crystal  symmetry  system  functional  remark  result
amorphous multicomponent oxide with In, Ga and Zn cations in a mole ratio of 1:4:1  -  Ga atom (bonded to 4 O at 1.81 to 1.94 Å), defect-free, quenched sample 4  HSE06 on r2SCAN geometries  such values missed their lab check; a learned potential made the glass  ⁷¹Ga quadrupolar coupling constant C_Q 20.0 MHz
4H-SiC  P63mc  Cl on C's site next to Ti on Si's site, 4H polytype, charge +2, spin 1/2, on the quasi-cubic site of C and the quasi-cubic site of Si, about Cs symmetry, nucleus: Ti with 4 C at 1.96 to 2.34 Å, 1 Cl at 2.42 Å and 1 Si at 2.62 Å, part of the defect and with the most spin  HSE06  -  Voronoi spin population of the atom 0.754 electrons; site-projected net spin of s character (PAW sphere) 0.005 electrons; p-orbital spin population in the atom's PAW sphere 0.004 electrons; d contribution to the site's PAW-sphere spin magnetisation 0.697 electrons
α-quartz GeO₂  P3₁21, No. 152  selenium at the oxygen position (Se_O), in the growth that favours it most, with chemical potentials relative to the elements of -0.47 eV for Se and -2.64 eV for O  r2SCAN with HSE06 band edges  not checked against measurements  charge-state +2 formation energy (EF at the VB maximum) -2.40 eV; charge-state +1 formation energy (EF at the VB maximum) -0.99 eV; charge-state 0 formation energy (EF at the VB maximum) 1.18 eV; formation energy ΔEf with the Fermi level at the center of the bandgap 1.18 eV
Si₃H₈ adsorbed on the PF₃-precovered (4.3 nm⁻²), Co/Si-terminated CoSi(100) surface  -  1.17 nm² cell  optB88-vdW//rev-vdW-DF2  the same calculation in rev-vdW-DF2 missed its lab check on clean surfaces  E_ads (negative if bound) -1.25 eV
surface-fluorinated monoclinic ZrO₂(1̄11) (F coverage: 18.0 atoms/nm²)  -  reaction Zr* + 4 F* + 3 H2O(g) → Zr vacancy + ZrF(OH)3(g) + 3 HF(g) at a top Zr atom (originally bonded to 6 F; already out on the surface, 6.4 Å from its lattice site), in a rebuilt form of the surface, 1.33 nm² cell  ωB97M-V//r2SCAN+rVV10  r2SCAN+rVV10 missed its lab check on which materials etch; the surface has many rebuilt forms, and lower ones may exist; the surface is metastable, as it has a lower form  ΔE_overall per atom removed 4.13 eV
OH-terminated α-cristobalite SiO₂(101) with 4.9 single Si-OH groups per nm²  -  band of the O-H stretch of weakly hydrogen-bonded OH bonded to Si (the higher in wavenumber of 2 such; one mode per cell) at the reacting site after the step Hf-O-H* + AlMe3 → Hf-O-AlMe2* + CH4 (earlier: HfCl4 binds at O-H and loses Cl as HCl, then H2O replaces the grafted group's Cl with OH, releasing HCl (three times)), 1.6 nm² cell  r2SCAN+rVV10  the product may have lower forms  average length of the stretching bonds 0.964 Å; longitudinal interatomic force constant (Cartesian IFC) of the bond 48.9 eV/Å²; H-bond length d(H···O) 2.54 Å
gas-phase dissociative electron attachment e⁻ + MoCl5(thf) → MoCl4(thf)⁻ + Cl  -  thf: tetrahydrofuran  r2SCAN-D4//ωB97X-D3(BJ)  not checked against measurements  thermochemical onset at 0 K -0.25 eV
(101̄4) facet of MnCl₂  -  reaction Mn(Me2amd)* + Cl* → Mn vacancy + MnCl(Me2amd)(g) (Me2amd = N,N'-dimethylacetamidinate) at a top Mn atom (originally bonded to 5 Cl), 1.58 nm² cell  HSE06-D3(BJ)//r2SCAN+rVV10  not checked against measurements  energy cost of releasing the etch product from the surface into the gas phase 2.89 eV
hafnon (HfSiO₄)  -  silicon-silicon pair (Si_Hf–Si_Hf), charge +2, C1 symmetry, atom: the other of the defect's two Si, with 4 O as neighbours  r2SCAN  further local modes may be missing  Einstein frequency along the stiffest axis (all other atoms fixed) 750 cm⁻¹; ν̃_E (intermediate-stiffness axis, all other atoms fixed) 647 cm⁻¹; Einstein-oscillator wavenumber ν̃_E for one atom vibrating along its axis of smallest force constant in an otherwise rigid lattice 559 cm⁻¹
clean (0001) surface of Ti  -  reaction AlMe3 → AlMe2* + Me* (dissociative adsorption), 1.19 nm² cell  r2SCAN+rVV10  r2SCAN+rVV10's magnetism here may be an artefact  R(Al-C) in the transition-state geometry, bond broken 2.72 Å; νi(TS), lower bound 93 cm⁻¹
bare SrO-terminated tetragonal SrTiO₃(001) after adsorption of 14.9 HCl per nm²  -  1.21 nm² cell  r2SCAN+rVV10  a lower structure may exist; a rebuilt layer, which a real surface needn't reach  average Bader charge, before surface modification, on surface Ti atoms that receive 1 added Cl 2.32 e; mean net atomic charge (Bader) after modification, surface Ti with 1 added Cl neighbors 2.29 e; mean Ti–O back-bond length before modification, for back bonds that stay intact, surface Ti bonded to 1 of the added Cl 1.957 Å; mean bond distance from surface Ti carrying 1 added Cl to its back-bonded O neighbors, intact bonds, after modification 1.964 Å
amorphous In-Ga-O with In:Ga = 3:1  -  O atom (bonded to 2 In and 1 Ga; 3.91 Å from the defect) at an O vacancy (charge 0; the missing O was bonded to 2 In and 1 Ga; nearest metals In at 1.6 Å, Ga at 1.6 Å, In at 2.3 Å, In at 3.2 Å and Ga at 3.5 Å)  r2SCAN  such values missed their lab check; a learned potential made the glass  ¹⁷O quadrupole coupling C_Q (eQV_zz/h) 5.79 MHz; η (EFG) 0.38
O monovacancy close to the am-SiO₂/beta-Ga₂O₃(2̄01) heterointerface  -  6.1 Å into the β-Ga2O3 from interface 2, at a site bonded to 4 Ga  TASK  one site in one model; a metastable level in HSE06; not converged with the cell's size; an unsure charge correction; the same calculation in HSE06 missed its lab check  (+2/+1) charge transition level above the VBM of β-Ga₂O₃ 3.03 eV
bare NiSi (010) substrate (Pnma axes, b < a, c)  -  surface Si atom (bonded to 4 Ni, and to F of the adsorbate; 0.1 Å below the adsorbate-free surface's top heavy atom) beside intact adsorbed TaF5, coverage 0.89 per nm²  r2SCAN+rVV10  the thin slab distorts; the surface is metastable, as it has a lower form; partly dissociated, with a bond stretched by over 18%; at best metastable, as a reacted form is lower  min. Si-Ni bond distance 2.29 Å; longest Si–Ni bond 2.58 Å; surface–adsorbate Si–F bond length 1.71 Å
ordered Ga₀.₁₂₅Al₀.₈₇₅N  Cm, No. 8  vanadium at the gallium position, an ordered alloy  DD-RSH-CAM  this method missed its lab check on levels  zero-phonon line (ZPL) for electron capture at q = +1 3.67 eV; lattice relaxation energy for electron capture by the +1 charge state 0.93 eV; mean phonon energy ħω for electron capture at q = +1 97 meV; lower bound on the electron–phonon coupling strength (Huang–Rhys S) for electron capture at defect charge +1 9.6; classical barrier for nonradiative electron capture in the +1 charge state 2.01 eV; Eem (radiative e⁻ capture, initial charge +1) 2.74 eV
TiSi2  Cmcm  Sb migration by the vacancy mechanism, on Si's site, paired with a vacancy of Si, axes a < c < b, rich limits set by the pure elements or spontaneous vacancies, ignoring other compounds  optB86b-vdW on r2SCAN geometries  the same calculation in r2SCAN missed its lab check; diffusion in real samples may be far faster  Q with thermal equilibrium vacancies (Ti-rich limit) 0.33 eV; Q with thermal equilibrium vacancies (Si-rich limit) 1.18 eV
C diffusion along the Σ7(321)[1̄11] STGB in fcc Cu  -  -  RPBE  the same calculation in r2SCAN missed its lab check  relative energy of substitutional C, referenced to the most stable C state there 0.29 eV; energy of interstitial C above the most favourable C configuration there 0.00 eV
Ti(CH₃)₂I₂ + Al(CH₃)₃ → Ti(CH₃)₃I + Al(CH₃)₂I ligand-exchange transition state in the gas phase  -  singlet path  ωB97X-D3(BJ)  -  magnitude of the imaginary wavenumber 495 cm⁻¹; overall charge on the first reactant's atoms by Hirshfeld (stockholder) partitioning -0.03 e
hydroxylated m-ZrO₂(1̄11) with 4.5 bridging OH/nm²  -  band of the bend of OH bonded to Hf and two Zr (the higher in wavenumber of 2 such; one mode per cell) at the reacting site after the step O-HfCl3* + H2O → O-HfCl2(OH)* + HCl (earlier: HfCl4 binds at O-H and loses Cl as HCl), 1.3 nm² cell  r2SCAN+rVV10  not checked against measurements; the product may have lower forms  infrared intensity I⊥ (per cell, field perpendicular to the surface plane) 29 km/mol
interstitial Ge in amorphous SiOCN containing 11% H  -  mean over cells' lowest sites  PBEsol on r2SCAN geometries  not checked against measurements; the glass is a bond-switching model  (2+/0) CTL above the VBM 1.11 eV
amorphous Ga-Zn oxide (Ga:Zn = 1:1)  -  O atom (bonded to 2 Ga and 2 Zn; to 2 Ga and 1 Zn without the defect; 3.06 Å from the defect) at interstitial H (charge +1; as a hydroxyl; nearest metals Ga at 2.4 Å, Zn at 2.7 Å, Ga at 2.8 Å, Zn at 2.8 Å and Ga at 3.4 Å)  r2SCAN  not checked against measurements; a learned potential made the glass; without the cell's charged background, about 0.2 eV higher per unit of positive charge; with the core hole its sign may differ  initial-state O 1s core-level binding energy shift relative to the O average in the defect-free film 0.33 eV; initial-state O 1s core-level binding energy shift relative to the same atom in the defect-free structure 0.12 eV
Si-N bond breaking at Si(NH₂)₂-NH of the Si(NH₂)₂NH(SiH₂NH) ring, a model cluster for silicon nitride, by HF in the presence of H₃O⁺ in water  -  3 further explicit waters, etchant at 1 mol/L, its parts already together, associative path  PBE0-D3(BJ)/SMD//B3LYP-D4  this method missed its lab check; ωB97M-V's Si-N barriers are far below those from measured etch rates  Gibbs free energy barrier at 25 °C (largest rise from the reactants or any preceding minimum, including off-path minima) 16.4 kJ/mol
amorphous Ga-Zn-O with Ga:Zn = 1:2  -  O atom (bonded to 1 Ga and 3 Zn; 3.49 Å from the defect) at interstitial H (charge +1; as a hydroxyl; nearest metals Zn at 2.4 Å, Zn at 2.5 Å, Zn at 2.6 Å, Zn at 3.2 Å and Zn at 3.2 Å)  r2SCAN  not checked against measurements; a learned potential made the glass; without the cell's charged background, about 0.2 eV higher per unit of positive charge; with the core hole its sign may differ  initial-state O 1s core-level binding energy shift relative to the O average in the defect-free film 0.85 eV; initial-state O 1s core-level binding energy shift relative to the same atom in the defect-free structure 0.41 eV
one bromine atom on free-standing monolayer hexagonal BN with a four-atom pore made by removing one N and its three neighbours  -  -  rev-vdW-DF2 on r2SCAN+rVV10 geometries  barely checked against measurements  atomic binding energy at the strongest binding site (free-atom reference, exothermic positive) 2.23 eV
solute Hf(OSiH₃)₂(OH)-OSiH₃ in liquid H2O  -  before any attack on the bond shown by the dash  ωB97M-V/SMD//B3LYP-D4  -  Hf(central)–O(leaving) Wiberg index 0.85; charge of the central Hf in Knizia's intrinsic atomic orbital scheme 1.88 e; IAO charge q(O) of the leaving atom -0.94 e; HOMO energy level (E_HOMO) -10.660 eV; LUMO energy level (E_LUMO, potentially a diffuse state) 0.574 eV
paired Si_Hf and V_O at the 180° DW on (010) in o-HfO₂ (Pca2_1)  -  with the tetragonal pattern kept and the polar layers in register, charge 0, defect at (0, 0, 0) and (0.25, -0.25, 0.25) of the non-polar parent's cell, 3-fold O site, one defect per 53 Å² of wall  r2SCAN+rVV10  -  minimum bond length at Si in the minimum-energy configuration at the domain wall 1.67 Å; Si Bader charge at the energetically favored wall site 3.30 e; minimum bond length at Si in the domain where the defect is lowest in energy 1.67 Å; Bader charge on Si in the energetically favored domain 3.30 e
MoSi₂  I4/mmm, No. 139  iridium at the molybdenum position (Ir_Mo)  optB86b-vdW on r2SCAN geometries  not checked against measurements; may not be converged with the cell's size  solution energy of Ir relative to bulk Ir and bulk Mo 1.21 eV
amorphous multicomponent oxide with In, Ga and Zn cations in a mole ratio of 2:1:2  -  In atom (bonded to 5 O; 3.96 Å from the defect) at an O vacancy holding one H (charge +1; as H on metal; the missing O was bonded to 2 In and 1 Ga; nearest metals In at 2.0 Å, Ga at 2.0 Å, In at 2.1 Å, Ga at 3.2 Å and Zn at 3.6 Å)  r2SCAN  such values missed their lab check, which had only other elements; a learned potential made the glass; includes a lasting rearrangement of the glass; the sign means little, as η is near 1  ¹¹⁵In NQCC (C_Q) -150 MHz; η (EFG) 0.90
amorphous In-Ga oxide (In:Ga = 1:2)  -  Ga atom (bonded to 4 O; 3.83 Å from the defect) at an O vacancy (charge 0; the missing O was bonded to 1 In and 2 Ga; nearest metals In at 1.6 Å, Ga at 1.7 Å, Ga at 2.4 Å, Ga at 3.2 Å and Ga at 3.7 Å)  r2SCAN  not checked against measurements; a learned potential made the glass; with the core hole its sign may differ  initial-state Ga 1s core-level binding energy shift relative to the Ga average in the defect-free film 0.33 eV; initial-state Ga 1s core-level binding energy shift relative to the same atom in the defect-free structure -0.03 eV
GaN  -  manganese-silicon pair (Mn_Ga–Si_Ga), charge +1, spin 2, about Cs symmetry, nucleus: Ga with 4 N at 1.94 to 1.95 Å, 3.2 Å from the atom with the most spin, mean of 2 alike  HSE06  the sign means little, as η is near 1  ⁶⁹Ga nuclear quadrupole coupling eQV_zz/h 4.19 MHz; quadrupole asymmetry parameter 0.99
c-In₂O₃  -  magnesium-vacancy pair (Mg_In–V_In), on the In site with 6 O neighbours at a mean 2.18 Å and the In site with 6 O neighbours at a mean 2.19 Å, net spin 3 μB at charge +1 and 2 μB at charge 0  DD-r2SCAN  the same atoms are lower as another defect  (+/0) CTL above the VBM 1.31 eV; (+/0) CTL below the CBM 2.21 eV
theta-TaN(0001) terminated by Ta  -  ordered monolayer of the carboxylic acid C11H5F17O2 (R-COOH → RCOO* + ½ H2, R = 1H,1H,2H,2H-perfluorodecyl)  rev-vdW-DF2  not checked against measurements; the uncoated surface has a lower, rebuilt form; a small difference, which magnifies errors; at one density or more, a carboxylate has bent over, and binds through its carbon too  ΔE per added molecule (2.69 → 3.36 molecules/nm², ΔE < 0 favorable) -4.4 eV; ΔE per added molecule (3.36 → 3.84 molecules/nm², ΔE < 0 favorable) -1.1 eV